| Compound | Case | Theory | Remark | ΔE_a,app (covered − clean), with gas-phase reference states [eV] |
|---|---|---|---|---|
| reaction Ir(MeCp)(chd)* → Ir(chd)* + (MeCp)* on Ir(211) precovered with 5.5 H per nm² | 1.82 nm² cell, chd: 1,3-cyclohexadiene | RPBE//rev-vdW-DF2 | it binds differently on the clean surface | 0.99 |
| HCHO* → HCO* + H* on acac-precovered Rh(111) (1.9 acac/nm²) | 1.57 nm² cell, acac: acetylacetonate | optB88-vdW//rev-vdW-DF2 | the same calculation in rev-vdW-DF2 missed its lab check on clean surfaces' barriers; the clean surface's cell may differ in width | -0.03 |
| CH₃OH* → CH₃O* + H* on Cp-precovered Ru(0001) (1.9 Cp/nm²) | periodic surface cell of 1.59 square nanometres | rev-vdW-DF2 | this method missed its lab check on clean surfaces' barriers; the clean surface's cell may differ in width | -0.09 |
| HCOOH* → HCOO* + H* on ethylbenzene-precovered Mo(321) (1.2 molecules/nm²) | 1.67 nm² cell, PhEt: ethylbenzene | r2SCAN+rVV10//rev-vdW-DF2 | the same calculation in rev-vdW-DF2 missed its lab check on clean surfaces' barriers; the clean surface's cell may differ in width | -0.15 |
| reaction Ni(CH2CHCH2)(Cp)* → Ni(CH2CHCH2)* + (Cp)* on Ni-terminated δ-Ni2Si(100) (axes b < a < c) precovered with 4.8 I per nm² | periodic surface cell of 1.05 square nanometres | RPBE//rev-vdW-DF2 | the layer rearranges into a higher form than its reference, and a lower one may exist; it binds differently on the clean surface | 3.89 |
| the reaction MoOCl4* → MoCl4* + O* on Si-terminated tetragonal MoSi2(112) precovered with 6.5 CH3 per nm² | 1.24 nm² cell | optB88-vdW//rev-vdW-DF2 | the same calculation in rev-vdW-DF2 missed its lab check on clean surfaces' barriers; the layer has a lower arrangement that the search missed; the saddle has no imaginary mode on a rigid slab; the surface itself rearranges; the layer rearranges into a higher form than its reference, and a lower one may exist; may include a further rebuilding of the surface; the clean surface's value is doubtful | 2.51 |
| dissociation of adsorbed SiH₃N(CH₃)₂ into adsorbed SiH₂N(CH₃)₂ and H on the Br-covered, Si-terminated TaSi₂(101̄2) surface (7.9 Br nm⁻²) | periodic surface cell of 1.53 square nanometres | r2SCAN+rVV10//rev-vdW-DF2 | the same calculation in rev-vdW-DF2 missed its lab check on clean surfaces' barriers; the layer has a lower arrangement that the search missed; the surface itself rearranges; the layer rearranges into a higher form than its reference, and a lower one may exist; may include a further rebuilding of the surface; it binds differently on the clean surface | 2.66 |
| the reaction Cu(P(CH3)3)(acac)* → Cu(CH3C(O)CHC(CH2)O)(P(CH3)3)* + H* on Al-terminated θ-CuAl2(001) precovered with 16.4 H per nm² | 1.83 nm² cell, acac: acetylacetonate | optB88-vdW//rev-vdW-DF2 | the same calculation in rev-vdW-DF2 missed its lab check on clean surfaces' barriers; the surface itself rearranges; the layer rearranges into a higher form than its reference, and a lower one may exist; may include a further rebuilding of the surface; a lower path, on which other bonds change too, may exist; the clean surface was searched harder than the layer | 2.20 |